Calculated properties

Within r2SCAN meta-GGA, SnCoY [#189] is found to have a density of states at the Fermi level with spin-orbit coupling of 0.47 per eV per atom.
Within r2SCAN+rVV10, C19H15NO2 [#2] is found to have an average QTAIM atomic volume of C of 10.6 Å³, an average QTAIM atomic volume of H of 6.1 Å³, an average QTAIM atomic volume of O of 17.6 Å³ and an average QTAIM atomic volume of N of 10.7 Å³.
GaMg3Ba2 [#166] was studied in r2SCAN meta-GGA, where its interband contribution to ε_2 at 3 eV equals 9.0 and its interband contribution to ε_2 at 5 eV equals 2.6.
Within r2SCAN+rVV10, BiAgBr4 [#10] is found to have an average QTAIM atomic volume of Ag of 20.4 Å³, an average QTAIM atomic volume of Bi of 21.8 Å³ and an average QTAIM atomic volume of Br of 35.7 Å³.